Relaxed structures from a DFT study of Al(iPr-amd)Cl2 adsorbed on Al-terminated NiAl(100)

They can include metastable forms and reference structures, such as a clean host or a free molecule. Learned potentials proposed many of the starting structures, and made any amorphous part.

A slab (Al73C8Cl2H17N2Ni54), relaxed in rev-vdW-DF2 with the first 72 atoms held:
156
Lattice="12.2214 0 0 0 12.2214 0 0 0 27.5" pbc="T T F"
Al 2.037 0 6
Al 6.111 0 6
Al 10.184 0 6
Al 0 2.037 6
Al 4.074 2.037 6
Al 8.148 2.037 6
Al 2.037 4.074 6
Al 6.111 4.074 6
Al 10.184 4.074 6
Al 0 6.111 6
Al 4.074 6.111 6
Al 8.148 6.111 6
Al 2.037 8.148 6
Al 6.111 8.148 6
Al 10.184 8.148 6
Al 0 10.184 6
Al 4.074 10.184 6
Al 8.148 10.184 6
Ni 0 0 7.44
Ni 4.074 0 7.44
Ni 8.148 0 7.44
Ni 2.037 2.037 7.44
Ni 6.111 2.037 7.44
Ni 10.184 2.037 7.44
Ni 0 4.074 7.44
Ni 4.074 4.074 7.44
Ni 8.148 4.074 7.44
Ni 2.037 6.111 7.44
Ni 6.111 6.111 7.44
Ni 10.184 6.111 7.44
Ni 0 8.148 7.44
Ni 4.074 8.148 7.44
Ni 8.148 8.148 7.44
Ni 2.037 10.184 7.44
Ni 6.111 10.184 7.44
Ni 10.184 10.184 7.44
Al 2.037 0 8.881
Al 6.111 0 8.881
Al 10.184 0 8.881
Al 0 2.037 8.881
Al 4.074 2.037 8.881
Al 8.148 2.037 8.881
Al 2.037 4.074 8.881
Al 6.111 4.074 8.881
Al 10.184 4.074 8.881
Al 0 6.111 8.881
Al 4.074 6.111 8.881
Al 8.148 6.111 8.881
Al 2.037 8.148 8.881
Al 6.111 8.148 8.881
Al 10.184 8.148 8.881
Al 0 10.184 8.881
Al 4.074 10.184 8.881
Al 8.148 10.184 8.881
Ni 0 0 10.321
Ni 4.074 0 10.321
Ni 8.148 0 10.321
Ni 2.037 2.037 10.321
Ni 6.111 2.037 10.321
Ni 10.184 2.037 10.321
Ni 0 4.074 10.321
Ni 4.074 4.074 10.321
Ni 8.148 4.074 10.321
Ni 2.037 6.111 10.321
Ni 6.111 6.111 10.321
Ni 10.184 6.111 10.321
Ni 0 8.148 10.321
Ni 4.074 8.148 10.321
Ni 8.148 8.148 10.321
Ni 2.037 10.184 10.321
Ni 6.111 10.184 10.321
Ni 10.184 10.184 10.321
Al 8.152 2.051 11.744
Al 6.124 4.078 11.744
Al 0.016 2.005 11.784
Al 4.064 2.004 11.778
Al 2.03 4.071 11.756
Al 10.181 4.067 11.753
Al 8.14 6.107 11.753
Al 12.212 6.117 11.769
Al 4.065 6.15 11.764
Al 10.191 8.139 11.769
Al 2.042 8.2 11.825
Al 6.079 8.163 11.784
Al 0.052 10.19 11.825
Al 8.145 10.178 11.756
Al 6.078 12.211 11.778
Al 10.225 12.213 11.764
Al 4.034 10.198 11.874
Al 2.051 12.181 11.874
Ni 8.166 0.016 13.125
Ni 4.089 4.091 13.126
Ni 10.162 2.044 13.174
Ni 6.149 2.074 13.165
Ni 12.216 4.046 13.202
Ni 2.021 6.112 13.226
Ni 6.117 6.087 13.173
Ni 10.131 6.058 13.192
Ni 8.12 8.142 13.203
Ni 10.187 10.169 13.227
Ni 2.032 2.083 13.3
Ni 8.15 4.076 13.275
Ni 12.218 8.144 13.321
Ni 6.158 10.178 13.3
Ni 4.048 8.195 13.377
Ni 0.049 12.196 13.378
Ni 4.052 12.199 13.432
Ni 2.092 10.24 13.95
Al 10.13 0.046 14.585
Al 6.208 0.078 14.573
Al 8.151 2.027 14.631
Al 4.153 2.133 14.574
Al 12.149 2.065 14.631
Al 10.182 4.048 14.637
Al 2.057 4.127 14.603
Al 6.101 4.076 14.631
Al 4.119 6.056 14.585
Al 8.122 6.108 14.637
Al 12.141 6.053 14.585
Al 6.139 8.073 14.63
Al 10.126 8.068 14.585
Al 8.201 10.205 14.602
Al 2.013 7.981 14.673
Al 12.055 10.161 14.674
Al 2.072 0.243 14.854
Al 4.317 10.217 14.853
Al 2.018 10.164 16.424
N 3.941 10.458 16.931
N 2.32 12.085 16.935
H 2.098 2.616 17.04
Cl 2.047 7.892 17.046
H 6.692 10.226 17.034
Cl 11.968 10.199 17.048
C 3.65 11.788 17.25
H 0.484 0.645 17.433
H 4.716 8.618 17.425
H 5.649 0.302 17.456
H 4.396 1.562 17.452
C 4.629 0.542 17.794
C 1.49 0.688 17.887
C 4.763 9.622 17.881
C 1.875 2.162 18.017
C 6.239 10.001 18.01
H 1.024 2.712 18.447
H 6.787 9.146 18.436
H 2.738 2.314 18.679
H 6.396 10.861 18.676
H 4.642 0.559 18.902
H 3.054 9.274 19.214
H 1.137 11.2 19.219
C 1.439 0.034 19.27
C 4.111 9.57 19.264
H 2.415 0.097 19.774
H 4.181 10.543 19.773
H 0.706 0.564 19.896
H 4.638 8.831 19.886

A slab (Al73C8Cl2H17N2Ni54), relaxed in rev-vdW-DF2 with the first 72 atoms held:
156
Lattice="12.2214 0 0 0 12.2214 0 0 0 27.5" pbc="T T F"
Al 2.037 0 6
Al 6.111 0 6
Al 10.184 0 6
Al 0 2.037 6
Al 4.074 2.037 6
Al 8.148 2.037 6
Al 2.037 4.074 6
Al 6.111 4.074 6
Al 10.184 4.074 6
Al 0 6.111 6
Al 4.074 6.111 6
Al 8.148 6.111 6
Al 2.037 8.148 6
Al 6.111 8.148 6
Al 10.184 8.148 6
Al 0 10.184 6
Al 4.074 10.184 6
Al 8.148 10.184 6
Ni 0 0 7.44
Ni 4.074 0 7.44
Ni 8.148 0 7.44
Ni 2.037 2.037 7.44
Ni 6.111 2.037 7.44
Ni 10.184 2.037 7.44
Ni 0 4.074 7.44
Ni 4.074 4.074 7.44
Ni 8.148 4.074 7.44
Ni 2.037 6.111 7.44
Ni 6.111 6.111 7.44
Ni 10.184 6.111 7.44
Ni 0 8.148 7.44
Ni 4.074 8.148 7.44
Ni 8.148 8.148 7.44
Ni 2.037 10.184 7.44
Ni 6.111 10.184 7.44
Ni 10.184 10.184 7.44
Al 2.037 0 8.881
Al 6.111 0 8.881
Al 10.184 0 8.881
Al 0 2.037 8.881
Al 4.074 2.037 8.881
Al 8.148 2.037 8.881
Al 2.037 4.074 8.881
Al 6.111 4.074 8.881
Al 10.184 4.074 8.881
Al 0 6.111 8.881
Al 4.074 6.111 8.881
Al 8.148 6.111 8.881
Al 2.037 8.148 8.881
Al 6.111 8.148 8.881
Al 10.184 8.148 8.881
Al 0 10.184 8.881
Al 4.074 10.184 8.881
Al 8.148 10.184 8.881
Ni 0 0 10.321
Ni 4.074 0 10.321
Ni 8.148 0 10.321
Ni 2.037 2.037 10.321
Ni 6.111 2.037 10.321
Ni 10.184 2.037 10.321
Ni 0 4.074 10.321
Ni 4.074 4.074 10.321
Ni 8.148 4.074 10.321
Ni 2.037 6.111 10.321
Ni 6.111 6.111 10.321
Ni 10.184 6.111 10.321
Ni 0 8.148 10.321
Ni 4.074 8.148 10.321
Ni 8.148 8.148 10.321
Ni 2.037 10.184 10.321
Ni 6.111 10.184 10.321
Ni 10.184 10.184 10.321
Al 8.143 6.125 11.744
Al 6.118 8.147 11.749
Al 8.143 10.17 11.745
Al 10.207 0.001 11.766
Al 0.005 2.037 11.793
Al 4.07 2.037 11.782
Al 8.152 2.037 11.757
Al 2.043 4.08 11.811
Al 6.08 4.078 11.768
Al 10.207 4.074 11.766
Al 0.02 6.099 11.773
Al 4.051 6.09 11.799
Al 2.038 8.148 11.807
Al 10.185 8.148 11.765
Al 0.02 10.196 11.773
Al 4.051 10.205 11.799
Al 2.043 12.215 11.811
Al 6.079 12.217 11.768
Ni 6.141 2.036 13.241
Ni 10.168 2.038 13.244
Ni 8.149 4.101 13.155
Ni 10.134 6.13 13.187
Ni 6.143 6.151 13.197
Ni 0.006 8.147 13.24
Ni 4.106 8.148 13.165
Ni 6.144 10.143 13.196
Ni 10.135 10.166 13.189
Ni 8.148 12.195 13.154
Ni 0.047 0.033 13.329
Ni 2.023 2.036 13.302
Ni 0.048 4.041 13.329
Ni 8.13 8.148 13.277
Ni 4.012 4.089 13.398
Ni 2.04 6.027 13.444
Ni 2.041 10.268 13.443
Ni 4.01 12.206 13.398
Al 12.139 6.117 14.528
Al 12.14 10.177 14.527
Al 4.15 2.037 14.56
Al 8.149 2.037 14.617
Al 6.159 4.122 14.556
Al 10.137 4.096 14.576
Al 8.153 6.098 14.64
Al 4.14 6.159 14.649
Al 2.078 8.148 14.62
Al 10.17 8.148 14.635
Al 4.141 10.137 14.649
Al 8.153 10.198 14.64
Al 6.158 12.172 14.555
Al 10.136 12.202 14.575
Al 12.123 2.038 14.693
Al 6.096 8.148 14.661
Al 1.991 0.124 14.847
Al 1.994 3.949 14.846
C 0.591 2.04 16.631
N 1.583 0.79 16.782
N 1.59 3.283 16.781
H 0.472 6.095 16.829
H 0.438 10.208 16.83
Cl 4.865 2.032 16.982
H 11.459 4.835 17.145
H 11.438 11.482 17.141
H 2.858 5.711 17.216
H 2.826 10.57 17.215
C 0.144 5.31 17.54
C 0.117 10.999 17.54
H 11.074 1.174 17.566
Al 2.779 2.034 17.579
H 11.082 2.922 17.565
C 11.729 2.044 17.698
C 1.283 4.338 17.839
C 1.266 11.959 17.839
C 2.557 5.139 18.11
C 2.532 11.145 18.109
H 3.405 4.509 18.418
H 3.387 11.767 18.416
H 12.092 5.843 18.465
H 12.058 10.47 18.465
H 12.093 2.043 18.74
H 1.008 0.273 18.765
H 1.019 3.804 18.765
H 2.376 5.86 18.921
H 2.344 10.426 18.921
Cl 2.802 2.032 19.724

A slab (Al73C8Cl2H17N2Ni54), relaxed in rev-vdW-DF2 with the first 72 atoms held:
156
Lattice="12.2214 0 0 0 12.2214 0 0 0 27.5" pbc="T T F"
Al 2.037 0 6
Al 6.111 0 6
Al 10.184 0 6
Al 0 2.037 6
Al 4.074 2.037 6
Al 8.148 2.037 6
Al 2.037 4.074 6
Al 6.111 4.074 6
Al 10.184 4.074 6
Al 0 6.111 6
Al 4.074 6.111 6
Al 8.148 6.111 6
Al 2.037 8.148 6
Al 6.111 8.148 6
Al 10.184 8.148 6
Al 0 10.184 6
Al 4.074 10.184 6
Al 8.148 10.184 6
Ni 0 0 7.44
Ni 4.074 0 7.44
Ni 8.148 0 7.44
Ni 2.037 2.037 7.44
Ni 6.111 2.037 7.44
Ni 10.184 2.037 7.44
Ni 0 4.074 7.44
Ni 4.074 4.074 7.44
Ni 8.148 4.074 7.44
Ni 2.037 6.111 7.44
Ni 6.111 6.111 7.44
Ni 10.184 6.111 7.44
Ni 0 8.148 7.44
Ni 4.074 8.148 7.44
Ni 8.148 8.148 7.44
Ni 2.037 10.184 7.44
Ni 6.111 10.184 7.44
Ni 10.184 10.184 7.44
Al 2.037 0 8.881
Al 6.111 0 8.881
Al 10.184 0 8.881
Al 0 2.037 8.881
Al 4.074 2.037 8.881
Al 8.148 2.037 8.881
Al 2.037 4.074 8.881
Al 6.111 4.074 8.881
Al 10.184 4.074 8.881
Al 0 6.111 8.881
Al 4.074 6.111 8.881
Al 8.148 6.111 8.881
Al 2.037 8.148 8.881
Al 6.111 8.148 8.881
Al 10.184 8.148 8.881
Al 0 10.184 8.881
Al 4.074 10.184 8.881
Al 8.148 10.184 8.881
Ni 0 0 10.321
Ni 4.074 0 10.321
Ni 8.148 0 10.321
Ni 2.037 2.037 10.321
Ni 6.111 2.037 10.321
Ni 10.184 2.037 10.321
Ni 0 4.074 10.321
Ni 4.074 4.074 10.321
Ni 8.148 4.074 10.321
Ni 2.037 6.111 10.321
Ni 6.111 6.111 10.321
Ni 10.184 6.111 10.321
Ni 0 8.148 10.321
Ni 4.074 8.148 10.321
Ni 8.148 8.148 10.321
Ni 2.037 10.184 10.321
Ni 6.111 10.184 10.321
Ni 10.184 10.184 10.321
Al 12.214 2.053 11.743
Al 12.217 6.097 11.746
Al 2.058 0 11.765
Al 6.114 0.006 11.805
Al 10.161 0.005 11.769
Al 4.099 2.023 11.788
Al 8.122 2.017 11.796
Al 2.031 4.08 11.759
Al 6.109 4.071 11.807
Al 10.189 4.077 11.753
Al 4.094 6.119 11.772
Al 8.124 6.13 11.802
Al 6.124 8.129 11.808
Al 10.152 8.147 11.771
Al 2.06 8.151 11.767
Al 0.003 10.19 11.761
Al 4.077 10.184 11.788
Al 8.149 10.178 11.779
Ni 1.996 2.06 13.147
Ni 12.219 8.126 13.145
Ni 0.013 0.035 13.182
Ni 10.222 2.082 13.193
Ni 4.063 4.065 13.218
Ni 8.168 4.076 13.174
Ni 1.986 6.087 13.203
Ni 10.21 6.083 13.191
Ni 10.211 10.187 13.249
Ni 12.206 4.081 13.293
Ni 4.133 8.164 13.313
Ni 2.014 10.21 13.258
Ni 6.108 10.162 13.274
Ni 4.111 12.205 13.314
Ni 8.097 8.121 13.413
Ni 8.091 12.218 13.37
Ni 6.093 1.936 13.464
Ni 6.124 6.185 13.463
Al 3.996 6.097 14.526
Al 2.01 0.055 14.601
Al 10.226 0.054 14.554
Al 0.014 2.034 14.631
Al 3.972 2.055 14.608
Al 8.214 2.07 14.613
Al 2.03 4.059 14.639
Al 6.126 4.058 14.619
Al 12.22 6.136 14.638
Al 1.993 8.133 14.558
Al 10.242 8.104 14.574
Al 0.001 10.184 14.621
Al 3.985 10.177 14.645
Al 8.224 10.179 14.57
Al 10.165 4.08 14.657
Al 8.219 6.055 14.668
Al 6.068 12.059 14.798
Al 6.069 8.279 14.854
C 4.622 10.185 16.586
H 4.683 1.152 16.749
H 4.627 6.139 16.839
N 5.647 8.982 16.782
N 5.588 11.448 16.764
H 7.271 1.171 16.995
Cl 8.865 10.268 16.994
H 3.333 7.345 17.134
H 6.987 6.617 17.268
H 2.882 9.229 17.401
H 2.792 10.974 17.379
C 5.227 0.518 17.489
C 4.255 6.912 17.542
C 3.475 10.137 17.577
Al 6.779 10.272 17.62
C 6.547 1.215 17.827
C 5.349 7.932 17.85
H 6.368 2.279 18.042
C 6.645 7.178 18.155
H 3.29 0.316 18.524
H 3.993 6.373 18.466
H 7.463 7.837 18.481
H 3.762 10.164 18.641
C 4.344 0.51 18.741
H 7.015 0.758 18.714
H 5.046 8.47 18.763
H 6.471 6.452 18.963
H 4.401 1.522 19.172
H 4.701 12.027 19.503
Cl 6.818 10.307 19.758

A slab (Al73C8Cl2H17N2Ni54), relaxed in rev-vdW-DF2 with the first 72 atoms held:
156
Lattice="12.2214 0 0 0 12.2214 0 0 0 27.5" pbc="T T F"
Al 2.037 0 6
Al 6.111 0 6
Al 10.184 0 6
Al 0 2.037 6
Al 4.074 2.037 6
Al 8.148 2.037 6
Al 2.037 4.074 6
Al 6.111 4.074 6
Al 10.184 4.074 6
Al 0 6.111 6
Al 4.074 6.111 6
Al 8.148 6.111 6
Al 2.037 8.148 6
Al 6.111 8.148 6
Al 10.184 8.148 6
Al 0 10.184 6
Al 4.074 10.184 6
Al 8.148 10.184 6
Ni 0 0 7.44
Ni 4.074 0 7.44
Ni 8.148 0 7.44
Ni 2.037 2.037 7.44
Ni 6.111 2.037 7.44
Ni 10.184 2.037 7.44
Ni 0 4.074 7.44
Ni 4.074 4.074 7.44
Ni 8.148 4.074 7.44
Ni 2.037 6.111 7.44
Ni 6.111 6.111 7.44
Ni 10.184 6.111 7.44
Ni 0 8.148 7.44
Ni 4.074 8.148 7.44
Ni 8.148 8.148 7.44
Ni 2.037 10.184 7.44
Ni 6.111 10.184 7.44
Ni 10.184 10.184 7.44
Al 2.037 0 8.881
Al 6.111 0 8.881
Al 10.184 0 8.881
Al 0 2.037 8.881
Al 4.074 2.037 8.881
Al 8.148 2.037 8.881
Al 2.037 4.074 8.881
Al 6.111 4.074 8.881
Al 10.184 4.074 8.881
Al 0 6.111 8.881
Al 4.074 6.111 8.881
Al 8.148 6.111 8.881
Al 2.037 8.148 8.881
Al 6.111 8.148 8.881
Al 10.184 8.148 8.881
Al 0 10.184 8.881
Al 4.074 10.184 8.881
Al 8.148 10.184 8.881
Ni 0 0 10.321
Ni 4.074 0 10.321
Ni 8.148 0 10.321
Ni 2.037 2.037 10.321
Ni 6.111 2.037 10.321
Ni 10.184 2.037 10.321
Ni 0 4.074 10.321
Ni 4.074 4.074 10.321
Ni 8.148 4.074 10.321
Ni 2.037 6.111 10.321
Ni 6.111 6.111 10.321
Ni 10.184 6.111 10.321
Ni 0 8.148 10.321
Ni 4.074 8.148 10.321
Ni 8.148 8.148 10.321
Ni 2.037 10.184 10.321
Ni 6.111 10.184 10.321
Ni 10.184 10.184 10.321
Al 12.189 2.045 11.747
Al 0.015 10.182 11.749
Al 10.149 0.017 11.78
Al 8.1 2.022 11.845
Al 6.115 4.022 11.803
Al 2.053 4.079 11.762
Al 10.172 4.078 11.774
Al 0.003 6.118 11.752
Al 4.073 6.082 11.751
Al 8.15 6.099 11.769
Al 6.119 8.141 11.757
Al 2.018 8.152 11.753
Al 10.187 8.158 11.755
Al 4.092 10.209 11.78
Al 8.142 10.215 11.787
Al 2.075 12.218 11.778
Al 6.11 0.036 11.887
Al 4.124 2.01 11.86
Ni 1.949 2.041 13.147
Ni 4.055 8.12 13.091
Ni 0.014 0.005 13.168
Ni 0.019 4.088 13.211
Ni 2.008 6.133 13.211
Ni 6.112 6.07 13.233
Ni 10.218 6.16 13.179
Ni 8.14 8.147 13.205
Ni 2.028 10.186 13.206
Ni 10.245 10.19 13.158
Ni 10.184 2.064 13.272
Ni 4.106 4.073 13.28
Ni 8.143 4.08 13.332
Ni -0.001 8.15 13.265
Ni 6.135 10.115 13.314
Ni 8.076 0.033 13.441
Ni 4.126 12.176 13.412
Ni 6.05 1.868 14.057
Al 12.213 2.038 14.632
Al 2.021 4.102 14.597
Al 10.236 4.164 14.595
Al -0.001 6.124 14.633
Al 4.021 6.166 14.576
Al 8.207 6.158 14.6
Al 6.068 8.065 14.604
Al 2.048 8.151 14.635
Al 10.191 8.17 14.634
Al 4.015 10.035 14.601
Al 8.266 10.13 14.587
Al 0.011 10.2 14.629
Al 1.988 12.202 14.641
Al 10.243 12.183 14.586
Al 3.806 2.044 14.68
Al 8.306 2.079 14.724
Al 6.101 4.169 14.671
Al 6.089 11.883 14.932
Al 6.05 1.963 16.549
H 6.666 9.457 16.946
Cl 5.981 4.291 17.025
N 6.075 12.144 16.964
Cl 8.374 2.137 17.076
H 3.045 3.575 17.213
H 8.058 11.611 17.241
H 4.141 10.317 17.396
C 4.849 0.099 17.632
N 4.579 1.377 17.78
C 7.122 11.428 17.797
C 6.927 9.915 17.913
H 2.919 11.455 18.034
H 2.503 1.253 18.078
C 3.984 11.181 18.059
C 3.071 3.308 18.281
H 7.868 9.455 18.251
C 3.356 1.828 18.488
H 6.145 9.648 18.637
H 2.086 3.544 18.708
H 3.826 3.936 18.774
H 4.229 10.864 19.086
H 7.362 0.906 19.176
C 7.248 12.037 19.196
H 8.135 11.615 19.69
H 6.375 11.789 19.82
C 3.5 1.539 19.987
H 3.633 0.472 20.206
H 4.365 2.086 20.391
H 2.6 1.884 20.515

A slab (Al73C8Cl2H17N2Ni54), relaxed in rev-vdW-DF2 with the first 72 atoms held:
156
Lattice="12.2214 0 0 0 12.2214 0 0 0 27.5" pbc="T T F"
Al 2.037 0 6
Al 6.111 0 6
Al 10.184 0 6
Al 0 2.037 6
Al 4.074 2.037 6
Al 8.148 2.037 6
Al 2.037 4.074 6
Al 6.111 4.074 6
Al 10.184 4.074 6
Al 0 6.111 6
Al 4.074 6.111 6
Al 8.148 6.111 6
Al 2.037 8.148 6
Al 6.111 8.148 6
Al 10.184 8.148 6
Al 0 10.184 6
Al 4.074 10.184 6
Al 8.148 10.184 6
Ni 0 0 7.44
Ni 4.074 0 7.44
Ni 8.148 0 7.44
Ni 2.037 2.037 7.44
Ni 6.111 2.037 7.44
Ni 10.184 2.037 7.44
Ni 0 4.074 7.44
Ni 4.074 4.074 7.44
Ni 8.148 4.074 7.44
Ni 2.037 6.111 7.44
Ni 6.111 6.111 7.44
Ni 10.184 6.111 7.44
Ni 0 8.148 7.44
Ni 4.074 8.148 7.44
Ni 8.148 8.148 7.44
Ni 2.037 10.184 7.44
Ni 6.111 10.184 7.44
Ni 10.184 10.184 7.44
Al 2.037 0 8.881
Al 6.111 0 8.881
Al 10.184 0 8.881
Al 0 2.037 8.881
Al 4.074 2.037 8.881
Al 8.148 2.037 8.881
Al 2.037 4.074 8.881
Al 6.111 4.074 8.881
Al 10.184 4.074 8.881
Al 0 6.111 8.881
Al 4.074 6.111 8.881
Al 8.148 6.111 8.881
Al 2.037 8.148 8.881
Al 6.111 8.148 8.881
Al 10.184 8.148 8.881
Al 0 10.184 8.881
Al 4.074 10.184 8.881
Al 8.148 10.184 8.881
Ni 0 0 10.321
Ni 4.074 0 10.321
Ni 8.148 0 10.321
Ni 2.037 2.037 10.321
Ni 6.111 2.037 10.321
Ni 10.184 2.037 10.321
Ni 0 4.074 10.321
Ni 4.074 4.074 10.321
Ni 8.148 4.074 10.321
Ni 2.037 6.111 10.321
Ni 6.111 6.111 10.321
Ni 10.184 6.111 10.321
Ni 0 8.148 10.321
Ni 4.074 8.148 10.321
Ni 8.148 8.148 10.321
Ni 2.037 10.184 10.321
Ni 6.111 10.184 10.321
Ni 10.184 10.184 10.321
Al 8.155 10.169 11.743
Al 10.199 12.215 11.742
Al 2.061 0.01 11.817
Al 6.095 0.005 11.765
Al 0.018 2.035 11.762
Al 4.061 2.017 11.772
Al 8.134 2.043 11.755
Al 2.009 4.06 11.763
Al 6.12 4.079 11.762
Al 10.168 4.076 11.777
Al 4.08 6.14 11.766
Al 8.136 6.104 11.793
Al 12.215 6.111 11.791
Al 6.108 8.134 11.787
Al 2.047 8.156 11.767
Al 10.19 8.15 11.766
Al 0.01 10.176 11.769
Al 4.077 10.202 11.799
Ni 4.044 4.082 13.068
Ni 10.157 2.011 13.189
Ni 2.04 6.099 13.231
Ni 10.169 6.134 13.238
Ni 8.169 8.162 13.237
Ni 6.164 10.182 13.2
Ni 10.172 10.196 13.218
Ni 8.188 12.185 13.155
Ni 12.21 12.202 13.203
Ni 6.083 2.06 13.251
Ni 0.007 4.069 13.257
Ni 8.101 4.054 13.31
Ni 6.085 6.075 13.317
Ni 0.017 8.145 13.265
Ni 4.075 8.133 13.34
Ni 2.039 10.156 13.284
Ni 4.097 0.124 13.404
Ni 2.085 2.072 13.423
Al 12.165 2.011 14.519
Al 8.152 1.977 14.565
Al 10.164 4.061 14.592
Al 4.05 6.003 14.634
Al 8.153 6.128 14.644
Al 2.034 8.124 14.614
Al 6.132 8.156 14.627
Al 10.199 8.169 14.622
Al 4.129 10.224 14.591
Al 8.161 10.191 14.634
Al 12.194 10.199 14.613
Al 6.192 12.219 14.557
Al 10.178 12.217 14.623
Al 4.123 2.254 14.711
Al 2.005 4.136 14.701
Al 6.063 4.061 14.653
Al 12.151 6.098 14.687
Al 2.014 12.191 14.66
N 4.843 3.577 16.191
C 3.984 4.843 16.438
H 0.578 2.391 16.641
N 2.498 4.487 16.683
H 6.092 0.96 16.938
Al 1.137 5.96 16.912
Cl 2.135 8.109 16.94
H 7.562 2.928 17.049
H 5.563 6.155 17.131
H 4.338 1.061 17.262
H 2.904 2.526 17.326
C 5.419 2.978 17.472
C 4.618 5.734 17.515
C 5.324 1.454 17.559
C 0.826 2.827 17.626
C 2.259 3.352 17.669
C 6.859 3.413 17.75
H 6.998 4.499 17.664
H 3.962 6.584 17.737
H 0.075 3.594 17.866
H 4.802 3.359 18.29
H 0.717 2.011 18.357
H 4.857 5.251 18.474
H 5.506 1.136 18.599
H 7.156 3.11 18.767
Cl 0.237 6.112 18.873
C 2.579 3.656 19.146
H 3.441 4.312 19.292
H 1.726 4.137 19.638
H 2.779 2.705 19.665
